| Formula | System | Functional | Hirshfeld charge on the Si atom [e] | Hirshfeld charge on each H atom [e] | Hirshfeld charge on the isocyanato ligand [e] |
|---|---|---|---|---|---|
| gaseous SiH3(NCO) | name: (isocyanato)silane | ωB97X-D3(BJ) | 0.41 | -0.07 | -0.22 |